Calculations on Sc7BCl12 [R3] (at 600 K) with r²SCAN yield a cubic forces at classical thermal displacements percent of harmonic of 28, a four phonon percent of heat carrying phonons scattering of 9 and a tunnelling percent of conductivity of 21.
Calculations on TiAs2O7 [P21/c] (at 600 K) with r²SCAN yield a cubic forces at classical thermal displacements percent of harmonic of 21, a four phonon percent of heat carrying phonons scattering of 31 and a tunnelling percent of conductivity of 49.